Simulation summary

With PBEsol, we obtain for Si: silicon with 3 C and 2 N added, structure 8da4bb an energy from the start of -0.94 eV.